First-principles data

r2SCAN predicts that Ru2La2MgLiSi4 [C222] has a formation energy from the elements of -0.58 eV/atom.
HSE06 gives Sr2NiF6 [Cmce] a maximum local spin moment of 1.801 μB.